DFT results

We ran PBEsol on r2SCAN geometries on S-site P at the (111) ISF in S1 Zn1 (F4̄3m, #216) (defect charge of -1) (remark: not checked against measurements) and found that its dopant segregation energy at the site closest to the fault plane, taken from the side of the polar fault with the lower dopant energy, negative values meaning segregation is favored is 0.027 eV and its minimum segregation energy over sites near the planar fault, for the side of the polar fault on which the defect has the lower energy, negative if bound to the fault is 0.005 eV.

When the band of the Si-O stretch of OH bonded to Si (mixed with the bend of OH bonded to Si; motion of the slab's own bonds; the higher in wavenumber of 2 such; one mode per cell) at the reacting site before the step O-H* + O-SiH3* → (O)2SiH2* + H2 (earlier: SiH3(NiPr2) binds at O-H and loses NiPr2 as HNiPr2) on a-SiO₂ terminated by OH at an areal density of 4.1 nm⁻² (supercell cross-section 1.5 nm²) is calculated with r2SCAN+rVV10 (remark: such values missed their lab check in r2SCAN+rVV10; one small patch, and a learned potential made the glass), the harmonic wavenumber is 1052 cm⁻¹ and the ν̃_harm with H replaced by ²H is 1018 cm⁻¹.

When the reaction HBr(g) → Br(surface) + 1/2 H2(g) on reconstructed clean C54-TiSi₂(001) after adsorption of 5.1 Br per nm² (1.57 nm^2 surface supercell) is calculated with r2SCAN+rVV10 (remark: not checked against measurements; a rebuilt layer, which a real surface needn't reach), the average reaction energy from zero to this coverage is -1.97 eV.

We ran PBEsol on HSE06 geometries on the Hᵢ–Se_Si center in Si (charge 0, spin 1/2, about C3v symmetry, nucleus: Si with 1 H at 1.53 Å and 3 Si at 2.33 Å, 4.59 Å from the atom with the most spin) (remark: the cell is far too small for this state) and found that its net unpaired spin inside the atomic Voronoi polyhedron is 0.007 electrons.

We ran r2SCAN meta-GGA on an O atom (bonded to 2 Ga and 1 Zn; 3.93 Å from the defect) at interstitial H (charge -1; as a hydroxyl; nearest metals Ga at 2.5 Å, Zn at 2.6 Å, Ga at 2.7 Å, Zn at 2.8 Å and Ga at 3.0 Å) in amorphous Ga-Zn oxide (Ga:Zn = 5:1) (remark: not checked against measurements; a learned potential made the glass; metals trap two of the electrons; without the cell's charged background, about 0.2 eV higher per unit of positive charge; with the core hole its sign may differ) and found that its O 1s binding energy shift without final-state effects, relative to the O average in the defect-free film is -0.07 eV and its O 1s binding energy shift without final-state effects, relative to the same atom in the absence of the defect is 0.11 eV.

We ran r2SCAN on HSE06 geometries on a Bi_Hf center in Hf1 O4 Si1 (I4₁/amd, #141) (charge 0, spin 1/2, about D2d symmetry, nucleus: Hf with 8 O at 2.09 to 2.26 Å, 6.6 Å from the atom with the most spin, mean of 4 alike) (remark: the isotropic part lacks core polarization) and found that its isotropic component of the ¹⁷⁷Hf hyperfine tensor is 4.31 MHz and its axial part (A∥ − A_iso)/2 of the ¹⁷⁷Hf hyperfine tensor is 0.38 MHz.

We ran r2SCAN+rVV10 on cubic rocksalt (B1) AlN with 4.17% iron substitution on the cation sublattice (fully relaxed, single Al₄₆Fe₂N₄₈ SQS) (remark: not checked against measurements) and found that its unit-cell dimension a is 4.045 Å.

We ran r2SCAN meta-GGA on an Auᵢ center in c-BN (in the lowest-lying minimum on its diffusion path) (remark: not checked against measurements) and found that its algebraically smallest eigenvalue of P_ij, the elastic dipole tensor, in the -1 charge state with E_F at the valence-band edge (positive if the crystal expands) is 45.3 eV, its elastic dipole P_mid (intermediate eigenvalue, positive for outward expansion of the crystal), charge -1, E_F = VBM is 62.4 eV and its maximum principal elastic dipole, charge -1, E_F − E_VBM = 0 (positive for expansion) is 91.7 eV.